First-principles data

Formula	Symmetry	System	Method	Remark	Surface energy per unit area [J/m^2]
cubic tricopper silicide	Pm3̄m, cubic	(111) facet, 6.2 Å film	DFT (r2SCAN)	-	1.19
tetragonal Au₅Zn₄Ge	P4/mmm, tetragonal	(101) facet, 6.3 Å film	hybrid DFT (HSE06)	doubtful: it includes the strain energy of another functional's geometry	0.81
orthorhombic Ti₆Co₅Cu	Immm, orthorhombic	(001) facet, 12.5 Å film	MACE-MPA-0 (machine-learned potential)	-	1.88
orthorhombic CoNi₅	Cmmm, orthorhombic	(100) facet, 10.4 Å film	hybrid DFT (HSE06)	doubtful: it includes the strain energy of another functional's geometry	1.91
delafossite CuAlO2	R-3m	(11-20) surface, 8.5 Å film	rigid-ion Morse (force field)	-	1.47
cubic ReAl₁₂	Im3̄, cubic	(001) facet, 3.7 Å film	DFT (r2SCAN)	-	1.33
trigonal Ir₃Si₂	P3̄m1, trigonal	(112̄0) facet, 7.9 Å film	DFT (r2SCAN)	-	2.36
orthorhombic PbSnSe₂	Cmmm, orthorhombic	(001) facet, 15.1 Å film	BEEF-vdW	doubtful: it includes the strain energy of another functional's geometry	0.25